Simulation summary

We ran r2SCAN on Gd1 O7 Rb3 Si2 (space group P63/mmc) and found that its effective hole mass parallel to the ab plane is 2.0 m0.